r2SCAN gives the (010) face of Sr₂SiS₄ in P2₁/m a surface formation energy of 0.4 J/m².